Calculated properties

crystal & case & theory & remark & fragment magnetic moment from atomic-sphere integration, t = 231.98 fs [Bohr magnetons] & fragment magnetic moment from atomic-sphere integration, t = 260.64 fs [Bohr magnetons] & fragment magnetic moment from atomic-sphere integration, t = 292.29 fs [Bohr magnetons] \\
\hline
rearranged form of amorphous HfO2 with F & recoil ejection of HfF from the surface, kick along the outward normal to the group HfF as a whole with ligands that it shared with its neighbours, which has 4 Hf-O, 2 Hf-F and 1 F-Hf bonds to the surface and whose Hf lies 3.49 Å below the highest atom, 1.19 nm² cell at 0 K, one trajectory after a recoil of 26.12 eV, the departing fragment being the kicked atoms with any ligands that hung on them, less any that have broken away & r2SCAN molecular dynamics & a learned potential made the glass & 0.00 & 0.00 & 0.01 \\